Calculated properties

r²SCAN on r²SCAN+rVV10 geometries gives the reaction Si-CH3 + H2 → Si-H + CH4 of one molecule with one Si-CH3 bond in carbon-doped oxide (SiCOH) with two CH3 for every three Si (amorphous Si27C18O45H54 model) (for the bond with the lowest-energy transition state found) (remark: barely checked against measurements; the glass is a bond-switching model; probably about 0.2 eV too low, to judge by coupled cluster on molecules) an activation energy relative to the molecule's lowest-energy state next to the bond of 2.87 eV.
r²SCAN on HSE06 geometries predicts that Zn_{Si}-Zn_{Si} in diamond cubic Si (charge +1, spin 1/2, about C2h symmetry, nucleus: Si with 4 Si at 2.35 to 2.36 Å, 3.82 Å from the atom with the most spin, mean of 2 alike) (remark: probably depends on the cell's size; sensitive to the k-mesh) has a Voronoi atomic spin population ρ of 0.014 electrons.
r2SCAN gives RuAl (space group Pm-3m) (stretched along [221], otherwise unconstrained) (remark: run without spin, though a magnetic state lies lower at the highest stress) a strain energy at 1% tensile strain of 1.3 meV/atom, a strain energy at 2.5% tensile strain of 7.7 meV/atom, a strain energy at 5% tensile strain of 28.8 meV/atom, a strain energy at 7.5% tensile strain of 60.6 meV/atom, a strain energy at 10% tensile strain of 100.4 meV/atom and a strain energy at 12.5% tensile strain of 145.9 meV/atom.
r2SCAN predicts that H_{i}-Nb_{Hf} in monoclinic HfO2 (charge 0, C1 symmetry, local vibrational mode: the 2nd highest of 3) has a deuterium isotopic shift Δν in the harmonic approximation (D substituted for the defect H) of -336.1 1/cm and a harmonic H/D frequency ratio with the defect's H replaced by D of 1.373.
r²SCAN on r²SCAN+rVV10 geometries gives the reaction Si-O + H2 → Si-H + H-O of one molecule with one Si-O bond in amorphous HfSiO4 (at one 1.62 Å bond picked as typical, with the attacked Si bonded to 4 O, and the leaving O to 2 Si at an angle of 133° to the bond) (remark: the same calculation in r2SCAN+rVV10 missed its lab check on reaction energies; a learned potential made the glass; other bonds change too; the search is unsure in glasses with a metal) a ΔrE relative to the infinitely separated molecule and glass, negative if exoergic of 1.43 eV.
r²SCAN+rVV10 predicts that hexafluoroacetylacetone (enol) adsorbed on amorphous InGaZnO4 with 6.9 OH per nm² (non-dissociative adsorption, θ = 0.86 nm⁻²) (remark: one small patch, and a learned potential made the glass; the surface is metastable, as it has a lower form; at best metastable, as a reacted form is lower in r2SCAN+rVV10; a bond of the surface opens) has a shortest bond from adsorbate O to surface Ga of 1.90 Å, a shortest bond from adsorbate C to surface O of 1.42 Å and a shortest H···F hydrogen-bond distance (surface O-H donor) of 1.99 Å.
LAK on r²SCAN geometries predicts that an O atom (bonded to 3 In; 3.10 Å from the defect) at interstitial H (charge +1; as a hydroxyl; nearest metals Ga at 2.3 Å, Ga at 2.4 Å, Ga at 2.6 Å, Zn at 2.7 Å and In at 2.7 Å) in amorphous In-Ga-Zn oxide (In:Ga:Zn = 2:2:1) (remark: such values missed their lab check; a learned potential made the glass) has a nuclear quadrupole coupling constant C_Q of ¹⁷O of 4.57 MHz.
harmonic transition-state theory on r²SCAN+rVV10//rev-vdW-DF2 gives the reaction TiCpCl3* → Ti(cyclo[CCHCHCHCH])Cl3* + H* on Si-terminated C54-TiSi2(111) precovered with 7.3 CH3 per nm² (supercell area of 1.36 nm²) (remark: the same calculation in rev-vdW-DF2 missed its lab check on clean surfaces' barriers; the surface itself rearranges; the layer rearranges into a lower form than its reference; counts from the reactant's rearranged layer; the top may be too high, as its layer is in a higher form than the reactant's; may include a further rebuilding of the surface; may be too fast, as any rise to the separated fragments isn't counted) a log10(kf/s⁻¹) at 200 °C of -12.0, a log10(kf/s⁻¹) at 300 °C of -7.8 and a log10(kf/s⁻¹) at 400 °C of -4.8.
HSE06 gives Cl on O's site in free-standing monolayer SnO (remark: the same atoms are lower as another defect; such sites, shapes and spins missed their lab check) a total spin moment, charge state -2 of 1 μB, a nearest-neighbor distance of the Cl atom (to Sn) in the -2 charge state of 2.62 Å and a Bader (QTAIM) charge of the Cl atom, q = -2 of -0.71 e.
ωB97X-D3(BJ) gives the gas-phase oxidative addition W(CO)5 + CH4 → WH(CH3)(CO)5 an entropy of activation at 298 K and 1 bar (singlet pathway, from separated reactants) of -119.5 J/(mol K) and a ZPE contribution to ΔH‡ relative to the separated reactants on the singlet surface of -5.5 kJ/mol.
r2SCAN gives a Zn atom (neighbours O at 1.89, 1.95 and 2.01 Å; H at 1.64 Å; nearest metal Zn at 3.06 Å; 1.64 Å from the defect) at interstitial H (charge -1; as H on metal; nearest metals Zn at 1.6 Å, Zn at 1.8 Å, Zn at 1.9 Å, Zn at 3.3 Å and Zn at 3.4 Å) in amorphous ternary oxide containing gallium and zinc in a mole ratio of 1 to 5 (remark: such values missed their lab check; a learned potential made the glass; usually not the lowest form at this charge) a zinc-67 quadrupolar coupling C_Q of 15.7 MHz and an asymmetry ηQ of the quadrupole coupling tensor of 0.83.
r²SCAN+rVV10 gives the reaction Ru(tmm)(CO)3 → Ru(tmm)(CO)2* + CO* (Ru(tmm)(CO)3 = tricarbonyl(trimethylenemethane)ruthenium) at a full inhibitor layer of butyltrihydroxysilane (bound by Si(nBu)(OH)3 → SiC4H11O3* + ½ H2; 5.6 per nm²), less one molecule per cell, on clean TiN(100) (surface cell area 1.78 nm²) (remark: not checked against measurements; from a constrained structure, not a true saddle) a transition-state level, with the zero of energy at the separated reactants of 6.22 eV, an energy barrier with respect to the adsorbed state of 6.89 eV and a change in transition-state energy due to the inhibitor (inhibited − uninhibited, most favorable site on each) of 6.99 eV.
RPBE//rev-vdW-DF2 predicts that the F* adlayer on a tetragonal MoSi2(110) slab (Mo/Si termination) (supercell area of 1.25 nm²) (remark: not checked against measurements) has an integral formation energy per adsorbate at 0.8 nm⁻², referred to gaseous F2 of -3.50 eV, an integral formation energy per adsorbate at 2.4 nm⁻², referred to gaseous F2 of -3.46 eV, an integral formation energy per adsorbate at 5.6 nm⁻², referred to gaseous F2 of -3.31 eV, an integral formation energy per adsorbate at 8.0 nm⁻², referred to gaseous F2 of -3.25 eV and an integral formation energy per adsorbate at 15.2 nm⁻², referred to gaseous F2 of -2.86 eV.
a collision-limit estimate on PBE0-D3(BJ) gives the gas-phase reaction SiMe3(OAc) → SiMe3 + OAc (remark: not checked against measurements) a common logarithm of an upper bound on the high-pressure-limit rate constant in s⁻¹ at 200 °C of -33.6, a common logarithm of an upper bound on the high-pressure-limit rate constant in s⁻¹ at 300 °C of -24.3 and a common logarithm of an upper bound on the high-pressure-limit rate constant in s⁻¹ at 400 °C of -17.8.
HSE06 on r²SCAN geometries gives a Ga atom (bonded to 4 O at 1.81 to 1.87 Å) in amorphous In-Ga oxide (In:Ga = 1:5) (defect-free, quenched sample 2) (remark: such values missed their lab check; a learned potential made the glass) a quadrupole interaction constant C_Q of the ⁷¹Ga nucleus of 22.6 MHz.
r²SCAN+rVV10 gives Pt(MeCp)Me3 adsorbed on Ir(111), with a quarter layer of O in fcc hollows (2×2) (non-dissociative adsorption, θ = 0.98 nm⁻²) (remark: not checked against measurements) a binding energy to the surface (negative if bound) of -1.45 eV.
r2SCAN gives an O atom (bonded to 4 In; 3.63 Å from the defect) at interstitial H (charge +1; as a hydroxyl; nearest metals Zn at 2.4 Å, Zn at 2.5 Å, Zn at 2.6 Å, In at 2.7 Å and Zn at 2.8 Å) in amorphous ternary oxide containing indium and zinc in a mole ratio of 1 to 3 (remark: not checked against measurements; a learned potential made the glass; includes a lasting rearrangement of the glass; without the cell's charged background, about 0.2 eV higher per unit of positive charge; with the core hole its sign may differ) an O 1s binding energy shift in the initial-state approximation, relative to the O mean in the pristine film of 0.10 eV and a change in the atom's initial-state O 1s binding energy on introducing the defect of 0.08 eV.
RPBE//rev-vdW-DF2 predicts that the reaction Rh(cod)* + O* → Rh* + cyclo[CH(O)CH2CH2CHCHCH2CH2CH]* on Rh(111) (cod: 1,5-cyclooctadiene) (remark: this method puts whole depositions too far uphill) has a reaction energy E_rxn, non-interacting separate adsorbates of 2.21 eV.
HSE06 gives the point defect N_{Si} in β-Si3N4 (space group P63/m) (total spin moment of 0 μB in the -1 charge state and 1 μB in the -2 charge state) (remark: such values missed their lab check) an emission FWHM at 0 K for electron capture in charge state -1 of 0.65 eV and an emission FWHM at 0 K for hole capture in charge state -2 of 0.70 eV.
r²SCAN+rVV10 gives the reaction SiH3* + H* → SiH2* + H2(g) (elimination from an adsorbed fragment; the group's H leaves with the other site's H, and its Si atom bonds to that site) at an atom of a step's edge and the lower terrace's nearest (C-SiH3 and Si-H) on otherwise H-covered 4H-SiC(0001) with bilayer steps (2.62 nm² cell) (remark: not checked against measurements; a lower path may exist) an energy barrier measured from the start of the path of 2.87 eV and an activation energy of the reverse reaction starting from the adsorbed products of 2.14 eV.
harmonic transition-state theory on RPBE//rev-vdW-DF2 gives the surface reaction P2_ads → 2 P_ads at the Al/Rh-terminated (110) surface of RhAl a log10 kb (s⁻¹ per site, unit coverages) at 300 °C of 7.9.
r2SCAN predicts that ZrO2 in the polar orthorhombic Pca2_1 structure with Ce replacing 12.5% of the cations, the dopants filling adjacent (001) cation planes of the polar phase in turn (stress-free Zr28Ce4O64 supercell, uniform polarization switching with interchange of the polar and nonpolar layers) (remark: the same calculation in r2SCAN+rVV10 missed its lab check; real films switch at far lower fields) has an intrinsic coercive field from max. dE/dP along the path, forward switching of 5.2 MV/cm and an intrinsic Ec from the steepest slope of the path (backward) of 5.2 MV/cm.
HSE06 ΔSCF on r²SCAN+rVV10 geometries predicts that a surface Al atom (bonded to 3 O, and to N of the adsorbate; 0.4 Å above the adsorbate-free surface's top heavy atom) beside reacted SiH3(NiPr2) (split into C6H16NSi (on Al and O) and H (on Al)) on clean α-Al2O3(0001) (surface coverage 0.73 nm⁻²) (remark: its lab check passed, but had no case like this; other products may be lower) has an Al 2p3/2 binding energy shift relative to the substrate peak of 0.34 eV.
r2SCAN predicts that the point defect Ru_{i} in ordered Ga0.125Al0.875N (space group Cm) (alloy with ordered site occupancies) (remark: this charge state isn't settled) has a closest ruthenium–nitrogen distance, charge state 0 of 2.05 Å.
scalar-relativistic r²SCAN predicts that the isolated neutral Ge–Hf diatomic system (lowest-lying state found, unrestricted orbitals) (remark: spin-contaminated, so the true ground state's may differ) has a net unpaired electron count at an internuclear distance of 1.4 Å of 0.00, a net unpaired electron count at an internuclear distance of 1.5 Å of 0.00, a net unpaired electron count at an internuclear distance of 1.6 Å of 0.00, a net unpaired electron count at an internuclear distance of 1.8 Å of 0.00 and a net unpaired electron count at an internuclear distance of 2 Å of 0.00.
PBE0-D3(BJ)//ωB97X-D3(BJ) gives the gas-phase dissociative electron attachment e⁻ + ZrCp2 → ZrCp + Cp⁻ (remark: not checked against measurements; a ground state's spin is unsure) a 0 K thermochemical limit for the reaction of 2.99 eV.
r2SCAN gives one H atom captured by the Al monovacancy in Ta2AlC (space group P63/mmc) (hydrogen with 3 Ta in its first coordination shell) (remark: rough, from a coarse k-mesh) a defect relaxation volume of -1.8 Å3.
PBEsol + Boltzmann transport with a constant relaxation time gives Zr3As2 (space group Pnma) (r²SCAN geometry, b < c < a setting) (remark: the same calculation in r2SCAN missed its lab check on Hall coefficients for a constant mean free path; a component's sign depends on the scattering that is assumed) an ordinary RH at 295 K (H ∥ a, low-field limit, negative if electron-like) of -5.66 ×10⁻¹⁰ m³/C, an ordinary low-field Hall coefficient RH for B ∥ b at 295 K (negative for electrons) of -28.9 ×10⁻¹⁰ m³/C, a low-field ordinary RH (295 K, H ∥ c) of 6.90 ×10⁻¹⁰ m³/C and an orientationally averaged weak-field ordinary Hall coefficient at 295 K of -9.21 ×10⁻¹⁰ m³/C.
ωB97M-V//ωB97X-D3(BJ) gives the gas-phase dissociative ionization e⁻ + GeH2(vinyl) → GeH2⁺ (as loosely held pieces) + C2H3 + 2 e⁻ (remark: not checked against measurements) a 0 K thermochemical limit for the reaction of 11.23 eV.
HSE06-D3(BJ)//r²SCAN+rVV10 with a ωB97M-V cluster correction gives the reaction O-H* + SiH3Me → O-SiH2Me* + H2 (first ligand exchange) on a-SiO2 surface with an areal OH density of 4.1 × 10¹⁴ cm⁻² (cell area 1.45 nm²) (remark: not checked against measurements; one patch of a glass that a learned potential made) an energy of adsorption of the unreacted species (exothermic taken as negative) of -0.57 eV, a ΔE_rxn (separated reactants → separated products) of -1.13 eV, an energy of reaction with all products still adsorbed, relative to the isolated reactants of -1.19 eV and a desorption energy E_des of the gaseous product of 0.05 eV.
r2SCAN predicts that tetragonal (P42/nmc) HfO2 with Mg on 6.25% of the cation sites and compensating vacancies on 3.12% of the O sites (clamped to the polar phase's (001) plane at 0% biaxial strain, in its own lowest orientation, one quasi-random Hf30Mg2O62 cell) (remark: not checked against measurements; the tetragonal cell is distorted, and is tetragonal only on average) has a min(apc, bpc, cpc) of 5.035 Å, an intermediate edge length of the pseudocubic cell of 5.069 Å and a maximum pseudocubic lattice parameter of 5.220 Å.
r²SCAN+rVV10 gives the band of the rock of CH3 bonded to C (mixed with the C-C stretch of CH3 bonded to C; one mode per cell) at the reacting site after the step EtSH → SEt* + H* (EtSH dissociates at a bond to H) on bare (0001)-oriented Co (0.8 nm² surface cell) (remark: not checked against measurements; the product may have lower forms) an out-of-plane IR intensity per cell of 6.2 km/mol.